First-principles data

amorphous InGaZnO4 of low density (4.75 g/cm³), In atom (bonded to 5 O; 3.33 Å from the defect) at interstitial H (charge +1; as a hydroxyl; nearest metals Zn at 2.4 Å, Ga at 2.5 Å, Ga at 2.6 Å, In at 2.8 Å and In at 3.0 Å) / HSE06 on r2SCAN geometries (remark: such values missed their lab check, which had only other elements; a learned potential made the glass; includes a lasting rearrangement of the glass) / quadrupole coupling C_Q of ¹¹⁵In -173 MHz